DFT results

Compound	Space group	System	Method	Remark	Result
HfZr$_3$Cr$_2$N$_6$	No. 164	lattice parameters set to HfZr$_3$Mo$_2$N$_6$ values	DFT-r2SCAN	doubtful	density of states within about 0.4 eV of the Fermi level 0.710 states/eV per atom
monoclinic disilver telluride	-	(001) in-plane biaxial strain of -1.5%	DFT (LDA)	-	density of states within about 0.4 eV of the Fermi level 0.153 states/eV per atom
Ta$_3$NbC$_2$	No. 10	-	DFT-r2SCAN	-	density of states within about 0.4 eV of the Fermi level 0.271 states/eV per atom
Mo₃ReS₅Se₃	P3m1, trigonal	+1.2% uniaxial strain along [11-20]	optB88-vdW	-	density of states within about 0.4 eV of the Fermi level 0.306 states/eV per atom
Y-123 (YBa$_2$Cu$_3$O$_7$)	-	+1% uniaxial deformation along [100]	optB88-vdW	doubtful	density of states within about 0.4 eV of the Fermi level 0.301 states/eV per atom
Ti6AlSiC4	P-6m2	-2.25% biaxial strain in the (0001) plane, other dimensions held	DFT-PBEsol	-	density of states within about 0.4 eV of the Fermi level 0.313 states/eV per atom; mean in-plane stress, positive in tension -11.48 GPa
Hf$_5$S$_6$Se$_2$Te$_2$	No. 8	+1% uniaxial deformation along [100]	optB88-vdW	doubtful	density of states within about 0.4 eV of the Fermi level 0.117 states/eV per atom
Hf$_7$CN$_6$	No. 166	ε$_{biax}$ = +2% in the (0001) plane, all other strains zero	vdW-DF	-	density of states within about 0.4 eV of the Fermi level 0.297 states/eV per atom
TiW$_2$NbCo$_8$	No. 156	-	DFT-PBEsol	-	density of states within about 0.4 eV of the Fermi level 1.477 states/eV per atom; spin polarisation near the Fermi level -0.81 %; largest spin moment on one atom 0.095 μB
WGeSi	No. 8	-4.5% uniaxial deformation along [010]	DFT-PBEsol	-	density of states within about 0.4 eV of the Fermi level 0.228 states/eV per atom; energy relative to the unstrained cell 32.17 meV/atom; uniaxial stress, positive in tension -15.88 GPa
NbW$_3$S$_7$Se	No. 6	-	PBE+D3(BJ)	-	density of states within about 0.4 eV of the Fermi level 0.232 states/eV per atom
Mn$_2$CoNi	No. 47	(010) in-plane biaxial strain of +2.4%	DFT-PBE	doubtful: the average over energy may be far from the value at the Fermi level itself, and can even change the other way	density of states within about 0.4 eV of the Fermi level 1.268 states/eV per atom; spin polarisation near the Fermi level -10.35 %
TiMoS$_3$Se	No. 156	(0001) in-plane biaxial strain of +0.75%	GFN1-xTB (tight binding)	doubtful: it relaxed to a cell whose proportions differ from the given one's by over 8%	density of states within about 0.4 eV of the Fermi level 0.510 states/eV per atom; energy relative to the unstrained cell 1.095 meV/atom; mean in-plane stress, positive in tension 1.211 GPa
W3MoGe3Si5	P4mm	+2.4% biaxial strain in the (001) plane, other dimensions held	DFT-PBEsol	-	density of states within about 0.4 eV of the Fermi level 0.171 states/eV per atom; energy relative to the unstrained cell 23.99 meV/atom; mean in-plane stress, positive in tension 11.05 GPa
W$_5$Mo$_2$N$_7$	No. 187	uniaxial [0001] strain of +2%, laterally clamped	MS2	-	density of states within about 0.4 eV of the Fermi level 0.537 states/eV per atom
CoPt$_2$Ni$_3$Si$_6$	No. 99	(001) in-plane biaxial strain of +0.5%	LDA (VWN)	-	density of states within about 0.4 eV of the Fermi level 0.289 states/eV per atom
Pt$_3$Pd$_5$Si$_8$	No. 6	-	r2SCAN+rVV10	-	density of states within about 0.4 eV of the Fermi level 0.242 states/eV per atom
NbNi$_9$Ga$_2$	No. 123	-	DFT-PBE	doubtful	density of states within about 0.4 eV of the Fermi level 0.534 states/eV per atom
Hf3W3Ti2C4	P3m1	-	DFT-PBE	-	density of states within about 0.4 eV of the Fermi level 0.719 states/eV per atom
Al3B5N8	P3m1	-	r2SCAN+SOC	-	density of states within about 0.4 eV of the Fermi level 0.156 states/eV per atom
IrRuNi6Si8	Pm	-	DFT-PBEsol	-	density of states within about 0.4 eV of the Fermi level 0.317 states/eV per atom
Sb4P3I3	Pm	at 1 GPa	WC	doubtful	density of states within about 0.4 eV of the Fermi level 0.274 states/eV per atom
Hf$_5$NbN$_6$	No. 12	(001) in-plane biaxial strain of +1.5%	DFT-PBE	-	density of states within about 0.4 eV of the Fermi level 0.308 states/eV per atom; energy relative to the unstrained cell 7.628 meV/atom; mean in-plane stress, positive in tension 7.071 GPa
HfWN$_2$	No. 12	-	DFT-PBEsol	-	density of states within about 0.4 eV of the Fermi level 0.322 states/eV per atom
Ga5BN4Sb2	P3m1	-	r2SCAN+rVV10	-	density of states within about 0.4 eV of the Fermi level 0.116 states/eV per atom
W3MoS2Te6	Pm	-3.6% uniaxial strain along [100]	LAK	-	density of states within about 0.4 eV of the Fermi level 0.181 states/eV per atom
orthorhombic TiNiSi	No. 62	-	DFT-PBEsol	-	density of states within about 0.4 eV of the Fermi level 0.527 states/eV per atom
YNi$_4$B	No. 191	(10$\bar{1}$0) in-plane biaxial strain of +3.6%	DFT-PBEsol	-	density of states within about 0.4 eV of the Fermi level 0.632 states/eV per atom; energy relative to the unstrained cell 29.00 meV/atom; mean in-plane stress, positive in tension 10.48 GPa
HfTiVN$_3$	No. 164	33% unlike-species pairs, P$\bar{3}$m1 ordering	DFT-PBEsol	-	density of states within about 0.4 eV of the Fermi level 0.518 states/eV per atom; energy relative to the P3m1 order 0.987 meV/atom
ZrCo$_6$Ge$_3$Si$_3$	No. 187	at a pressure of 6 GPa	DFT-PBEsol	-	density of states within about 0.4 eV of the Fermi level 0.658 states/eV per atom
Pd$_3$Co$_5$Si$_8$	No. 8	-	DFT-r2SCAN	-	density of states within about 0.4 eV of the Fermi level 0.255 states/eV per atom
SbVSe$_2$Te$_2$	No. 10	-	PBE+D3(BJ)	-	density of states within about 0.4 eV of the Fermi level 0.479 states/eV per atom; largest spin moment on one atom 1.243 μB